[r2SCAN+rVV10] Rh(111) with 1.0 F per nm² on its terrace, etch step *Rh + *F → RhF(g) (the Rh is an adatom, and takes F from the terrace), 0.99 nm² cell (remark: not checked against measurements; r2SCAN+rVV10's magnetism here may be an artefact; the saddle may be that of another motion): E_act = 0.16 eV, energy barrier of the back reaction from the adsorbed products = 0.27 eV
[ωB97M-V/SMD//B3LYP-D4 with no outer waters] aqueous [CeCl(H2O)7]³⁺, square antiprismatic, singlet: ε_HOMO = -11.312 eV, ε_LUMO (orbital may be diffuse) = -3.294 eV, gas-to-solution transfer energy (continuum solvent model) = -1953.1 kJ/mol, electric dipole moment μ (centre-of-mass origin) = 19.01 D
[r2SCAN meta-GGA] monoclinic hafnium oxide (P2₁/c), hydrogen-nitrogen pair (Hᵢ–Nᵢ), charge +2, C1 symmetry, atom: the defect's H, with 1 N and 2 Hf as neighbours (remark: the structure may be metastable in r2SCAN): d(H···O) in N–H···O (nearest facing acceptor) = 2.04 Å, N···O separation in the N–H···O contact with the nearest acceptor that the bond faces = 2.41 Å, ∠N–H···O (nearest acceptor faced by N–H) = 98 degrees
[ωB97X-D3(BJ)] product complex of the gas-phase ligand exchange Pt(acac)2 + BH3 → PtH(acac) + BH2OC(CH3)(CHC(CH3)(O)), singlet; acac: acetylacetonate: relative entropy at 298 K and 1 bar (vs. separated reactants) = -128.8 J/(mol K), platinum–boron interatomic distance for the additional bond joining the reactants = 2.50 Å, Mayer bond order of the extra platinum–boron bond connecting the two reactant fragments = 0.33, platinum–hydrogen interatomic distance for the additional bond joining the reactants = 1.67 Å, Mayer bond order of the extra platinum–hydrogen bond connecting the two reactant fragments = 0.40, Hirshfeld fragment charge (first reactant) = 0.10 e
[ωB97M-V] gas-phase reaction Ga(acac) + H2O → Ga(OH) + Hacac, acac: acetylacetonato (remark: not checked against measurements; the saddle lies below the separated products; the barrier from the reactants' complex may be much higher): enthalpy of activation at 298 K (one step, relative to separated reactants) = 15.4 kJ/mol, one-step free-energy barrier at T = 298 K and p = 1 bar, measured from the isolated reactants = 56 kJ/mol, one-step free-energy barrier at T = 500 K and p = 1 bar, measured from the isolated reactants = 86 kJ/mol, one-step free-energy barrier at T = 700 K and p = 1 bar, measured from the isolated reactants = 116 kJ/mol, ΔS‡ (298 K, 1 bar), one step, relative to separated reactants = -138 J/(mol K)
[r2SCAN with semicore states] a-InGaO (In:Ga = 1:2), O atom (bonded to 2 In and 1 Ga at 1.81 to 2.18 Å), quenched structure 2, no defects (remark: such values missed their lab check; a learned potential made the glass): oxygen-17 quadrupolar coupling C_Q = 5.09 MHz
[r2SCAN+rVV10 on rev-vdW-DF2 geometries] bare (110)-oriented tungsten surface, ordered monolayer of the amine C18H39N (R-NH2 → RNH2*, R = octadecyl), 4.04 molecules/nm², 2 per cell (remark: this kind of calculation missed its lab check; such changes were mostly too negative): ΔWF upon coating = -2.86 eV
[r2SCAN with HSE06 band edges] Aurivillius-phase strontium bismuth tantalate (Cmc2₁), gallium at the bismuth position (remark: a further charge may be stable; a charge may not be stable): q_max (stable charge states) = 0.00 e
[r2SCAN meta-GGA] 4H-silicon carbide (P6₃mc), diffusion of the B(C)-v(C) complex, path: the lowest for long-range travel within one plane, charge +1 (remark: a rival form or path lies close; not checked against measurements): lowest principal value of the elastic dipole difference, saddle point minus orientation-averaged ground state (positive = expansive) = -11.9 eV, intermediate principal value of the saddle-point elastic dipole tensor relative to the orientation-averaged ground state (positive = expansive) = -1.1 eV, ΔP_max, largest principal elastic dipole of the transition state after subtracting the orientation-averaged ground-state dipole (positive for dilatation of the crystal) = 23.9 eV
[optB88-vdW//rev-vdW-DF2] SiClF2 adsorbed on Si-terminated C54-TiSi2(111) (remark: the same calculation in rev-vdW-DF2 missed its lab check): energy of formation from HF(g), SiH₄(g), HCl(g) and H₂(g) = -4.12 eV
[DFT (PBEsol)] the C11b MoSi2(110) / 7 atomic planes of Ta-terminated rock-salt TaN(111) / C11b MoSi2(110) junction, listed from the bottom up, matched at 3:7:3 surface cells, strained by up to 3.3%, each crystal's close-packed rows turned from the last one's by 19° then 19° (remark: the same calculation in r2SCAN missed its lab check; an idealized interface; a lower structure may exist): work of adhesion between the TaN and the upper MoSi₂ = 4.97 J m-2
[transition-state theory on rev-vdW-DF2//r2SCAN+rVV10] amorphous Si₃N₄ film surface with NH₂ and NH site densities of 4.3 and 4.3 nm⁻², respectively, reaction N-H* + MoCl5 → N-MoCl4* + HCl at a full inhibitor layer of CF3C2H4SH (bound by CF3C2H4SH + NH2* → C3H4SF3* + NH3; 3.4 per nm²), cell footprint 1.16 nm², gas pressure set to 10 Pa (remark: not checked against measurements; from a constrained structure, not a true saddle; its edge-sharing tetrahedra may be unusually reactive; one patch of a glass that a learned potential made; the slab has a lower form; with estimated vibrations): log10 k_fwd (k_fwd in s⁻¹, adsorbed reactant) at 400 °C = 1.4
[r2SCAN+rVV10] rock-salt AlN co-doped with 25 at.% Zn and 12.5 at.% V (cation basis), fully relaxed, single Al₃₀Zn₁₂V₆N₄₈ SQS: average QTAIM atomic charge of Al = 2.53 e, average QTAIM atomic charge of V = 2.01 e, average QTAIM atomic charge of Zn = 1.21 e, average QTAIM atomic charge of N = -2.14 e
[r2SCAN+rVV10 + transition-state theory with a kT/h prefactor] a regular Zn-O bond near the interface of amorphous SiO2 on amorphous InGaZnO4, 0.6 Å into the amorphous SiO2 from interface 1, total charge 0, reaction: Zn-O + HCl → Zn-Cl + H-O (remark: one path at one site in one model; not checked against measurements): decadic logarithm of the forward rate constant in 1/s, corrected for zero-point energy, at 125 °C = -19.7, decadic logarithm of the forward rate constant in 1/s, corrected for zero-point energy, at 400 °C = -6.1, zero-point-corrected log10 of the reverse reaction rate in s⁻¹ at 125 °C = 8.6, zero-point-corrected log10 of the reverse reaction rate in s⁻¹ at 400 °C = 10.6
[r2SCAN meta-GGA] a-InZnO (In:Zn = 5:1), In atom (bonded to 5 O; 3.84 Å from the defect) at an O vacancy (charge +2; the missing O was bonded to 3 In; nearest metals In at 2.0 Å, In at 2.3 Å, In at 2.7 Å, In at 3.2 Å and In at 3.3 Å) (remark: not checked against measurements; a learned potential made the glass; without the cell's charged background, about 0.2 eV higher per unit of positive charge; with the core hole its sign may differ): initial-state chemical shift of the In 1s binding energy from its mean in the defect-free film = 0.37 eV, initial-state In 1s core-level shift (CLS) from the same atom's binding energy in the pristine structure = 0.16 eV
[binary-encounter-Bethe (BEB) theory on Hartree-Fock orbitals with an ωB97M-V threshold] gaseous NEt, name: ethylnitrene (remark: not checked against measurements): incident electron energy at maximum ionization cross section = 80 eV
[harmonic transition-state theory on RPBE//rev-vdW-DF2] *CH₃C(CH)NC → *CH₃C(C)NC + *H over Ni(111): log10 of the forward rate constant in s⁻¹ at 200 °C = 9.8, log10 of the forward rate constant in s⁻¹ at 300 °C = 10.3, log10 of the forward rate constant in s⁻¹ at 400 °C = 10.8, log10 of the reverse rate constant in s⁻¹ at 300 °C, per site at unit coverages = 8.2
[CCSD(T)//ωB97X-D3(BJ)] gaseous W(NtBu), name: (tert-butylimido)tungsten (remark: not checked against measurements): vertical ionization potential = 6.71 eV, ionization energy (adiabatic) = 6.69 eV, vertical electron affinity (VEA) = 0.45 eV, EA_ad = 0.58 eV
[rev-vdW-DF2] the reaction CH2NH2* → CHNH2* + H* on Si-terminated TiSi(210) (axes b < c < a): C-H separation at the saddle point for the dissociating bond = 1.68 Å, ν‡ (magnitude of the imaginary frequency, fixed slab) = 1027 cm-1, net Bader charge on the adsorbate in the activated complex = -0.96 e, zero-point energy contribution to the forward activation barrier = -0.18 eV
[rev-vdW-DF2] the reaction Ni(CO)4* → Ni(CO)3* + CO* on Al/Ni-terminated NiAl(110) precovered with 3.2 CH3 per nm², 0.94 nm² cell (remark: this method missed its lab check on clean surfaces' barriers; it may split as it lands): barrier height from the adsorbed reactant to the transition state = 0.09 eV
[r2SCAN meta-GGA] a-GaZnO (Ga:Zn = 2:1), Zn atom (neighbours O at 1.91, 1.93, 2.02 and 2.04 Å; nearest metal Ga at 3.05 Å; 4.2 Å from the defect) at an O vacancy holding one H (charge 0; as H on metal; the missing O was bonded to 3 Ga; nearest metals Ga at 1.5 Å, Ga at 2.0 Å, Ga at 2.7 Å, Zn at 2.8 Å and Zn at 3.4 Å) (remark: not checked against measurements; a learned potential made the glass; the isotropic part lacks core polarization; this form is never the stable one in HSE06): ⁶⁷Zn isotropic hf coupling = 19.6 MHz, ⁶⁷Zn hyperfine coupling A_xx (smallest-magnitude principal value) = 18.8 MHz, ⁶⁷Zn hyperfine coupling A_yy (intermediate-magnitude principal value) = 19.0 MHz, principal ⁶⁷Zn HFCC (largest in magnitude) = 21.0 MHz
[transition-state theory on optB88-vdW//r2SCAN+rVV10] wurtzite CoO(0001) with 5.7 bridging OH per nm² (a model of cobalt's native oxide), H2 adsorbed on a full inhibitor layer of aniline (bound by aniline + OH* → C6H6N* + H2O; 3.6 per nm²), 1.40 nm² cell, gas at 10 Pa (remark: r2SCAN+rVV10 missed its lab check on layers' densities and losses; includes a rearrangement of the surface; the reference surface relaxed to a lower form; this method nearly closes the oxide's gap): log10 of the equilibrium fractional coverage of the molecular (non-dissociated) precursor state at 250 °C, ignoring its reactions = -7.0
[scalar-relativistic PBE0] isolated neutral Ne–As atom pair, state: lowest found, energy reference: free atoms (remark: not checked against measurements): energy relative to the separated atoms at R = 0.45 Å = 907.8 eV, energy relative to the separated atoms at R = 0.5 Å = 669.5 eV, energy relative to the separated atoms at R = 0.6 Å = 391.3 eV, energy relative to the separated atoms at R = 0.7 Å = 237.9 eV, energy relative to the separated atoms at R = 0.8 Å = 142.0 eV, energy relative to the separated atoms at R = 0.9 Å = 84.69 eV
[r2SCAN meta-GGA] amorphous In-Ga-Zn oxide (In:Ga:Zn = 2:1:1), In atom (bonded to 5 O; to 6 O without the defect; 2.39 Å from the defect) at an O vacancy (charge 0; the missing O was bonded to 4 In; nearest metals In at 1.7 Å, In at 1.9 Å, In at 2.4 Å, In at 2.7 Å and In at 3.6 Å) (remark: such values missed their lab check, which had only other elements; a learned potential made the glass; the sign means little, as η is near 1): ¹¹⁵In quadrupolar coupling constant C_Q = 325 MHz, asymmetry parameter η of the electric field gradient tensor = 0.93
[HISS] a regular Si-Si bond near the interface of SiO2 on Si0.75Ge0.25(001) strained to Si, 1.6 Å into the Si0.75Ge0.25 from interface 1, at a site bonded to 1 O + 3 Si (remark: one site in one model; one charge is only metastable; the same calculation in HSE06 missed its lab check): energy of the +2/+1 transition level relative to the valence-band edge of Si₀.₇₅Ge₀.₂₅ = -0.19 eV, energy of the +2/0 transition level relative to the valence-band edge of Si₀.₇₅Ge₀.₂₅ = -0.61 eV, energy of the +1/0 transition level relative to the valence-band edge of Si₀.₇₅Ge₀.₂₅ = -1.02 eV
[HSE06 on r2SCAN+rVV10 geometries] 180° polarization domain wall on (314̄0) in wurtzite-structure GaP, IDB*, kink density 1 per 3.5 cells, wall displacement via kink migration, ε_xx = ε_yy = -3% with z along the polar axis (remark: not checked against measurements; small changes of the gap are unreliable): calculated bandgap energy (of a single domain, on the supercell's k-mesh) = 1.99 eV, calculated bandgap energy (with the walls, on the supercell's k-mesh) = 2.00 eV, VBM position relative to the single-domain VBM = -0.03 eV, E_c − E_c(single domain) = -0.02 eV
[r2SCAN on HSE06 geometries] beta-Ga2O3 (C2/m), C on O's site, charge +3, spin 1/2, on the O site with 3 Ga at a mean 1.91 Å, about C1 symmetry, nucleus: C with 2 O at 1.37 to 1.40 Å and 1 Ga at 2.01 Å, part of the defect and with the most spin (remark: this charge is never the stable one): integrated spin magnetization in the atom's Voronoi volume = 0.650 electrons
[ωB97M-V//ωB97X-D3(BJ)] the gas-phase dissociation InH(NH2)2 → In(NH2)2 + H (remark: not checked against measurements): dissociation energy at 0 K = 3.08 eV
[HSE06 (relaxed in HSE06) + transition-state theory with r2SCAN prefactors] an O vacancy holding one H in amorphous In-Ga-Zn oxide (In:Ga:Zn = 3:2:1), mean over sites (remark: a learned potential made the glass; not checked against measurements; in r2SCAN it would probably ionise first at some sites): lg(k/s⁻¹) at 100 °C of the lowest-barrier reaction turning metal-bound H into hydroxyl, q = +1 = -2.9, lg(k/s⁻¹) at 250 °C of the lowest-barrier reaction turning metal-bound H into hydroxyl, q = +1 = 1.6, lg(k/s⁻¹) at 400 °C of the lowest-barrier reaction turning metal-bound H into hydroxyl, q = +1 = 4.2
[r2SCAN meta-GGA] low-density a-InGaZnO₄ (ρ = 5.24 g/cm³), O atom (bonded to 1 In, 1 Ga and 1 Zn; 3.79 Å from the defect) at an O vacancy holding one H (charge -1; as H on metal; the missing O was bonded to 1 In, 1 Ga and 1 Zn; nearest metals Ga at 1.8 Å, Zn at 2.1 Å, In at 2.3 Å, Zn at 2.9 Å and Zn at 3.2 Å) (remark: such values missed their lab check; a learned potential made the glass; it may ionize in a larger cell; metals trap two of the electrons, and in HSE06 such forms are almost never as stable as charge +1): oxygen-17 quadrupolar coupling C_Q = -3.22 MHz, asymmetry parameter η of the electric field gradient tensor = 0.66
[PBE0-D3(BJ)//ωB97X-D3(BJ)] electron-induced heterolytic cleavage AlO(OH) → Al(OH)⁺ + O⁻ in the gas phase (remark: not checked against measurements): E_th (thermochemical, 0 K) = 11.69 eV
[r2SCAN+rVV10] titanium-doped ZrO₂ in the polar Pca2_1 phase, Ti on 6.25% of cation sites, (001) film, 0% biaxial strain, Zr₃₀Ti₂O₆₄ SQS cell, single domain, axis 1 = long axis, axis 3 ∥ P (fluorite reference) (remark: not checked against measurements): elastic stiffness C11 = 313 GPa, elastic stiffness C22 = 367 GPa, elastic stiffness C33 = 362 GPa, elastic stiffness C23 = 109 GPa, elastic stiffness C13 = 77 GPa, elastic stiffness C12 = 110 GPa